At the r2SCAN meta-GGA level, Ta4MnAl7 (R-3m) shows a shear modulus of 125 GPa and a Young modulus of 300 GPa.